DFT results

Calculations on the recoil ejection of O from the surface of clean amorphous HfO2 surface (individual trajectory of oxygen recoiling perpendicularly outward from 2.20 Å below the slab's highest atom, initial kinetic energy 11.48 eV, 4 O–Hf bonds to the surface, 0 K, 1.19 nm² cell) with r2SCAN molecular dynamics (remark: a learned potential made the glass) yield a kinetic energy of the O along the normal (at 4.64 fs) of 10.67 eV, a kinetic energy of the O along the normal (at 9.56 fs) of 8.85 eV, a kinetic energy of the O along the normal (at 14.14 fs) of 6.77 eV, a kinetic energy of the O along the normal (at 20.7 fs) of 4.26 eV, a kinetic energy of the O along the normal (at 28.84 fs) of 3.00 eV and a kinetic energy of the O along the normal (at 36.77 fs) of 2.20 eV. Calculations on the recoil ejection of O from the surface of clean W(110) surface after addition of 21.2 O/nm² (outermost O atom with 1 O-W bond to the surface, 9.18 eV recoil along the outward surface normal, 0.85 nm² cell, 0 K, single trajectory) with r2SCAN molecular dynamics yield a kinetic energy of the O along the normal (at 5.41 fs) of 6.33 eV, a kinetic energy of the O along the normal (at 12.45 fs) of 3.14 eV, a kinetic energy of the O along the normal (at 21.87 fs) of 1.57 eV, a kinetic energy of the O along the normal (at 36.22 fs) of 0.71 eV and a kinetic energy of the O along the normal (at 57.03 fs) of 0.34 eV.